monoclinic C14H12F2N4O4 (#9)
functional: r²SCAN+rVV10
average Bader volume per C atom: 8.4 Å^3
average Bader volume per H atom: 5.6 Å^3
average Bader volume per O atom: 16.0 Å^3
average Bader volume per N atom: 13.8 Å^3
average Bader volume per F atom: 15.9 Å^3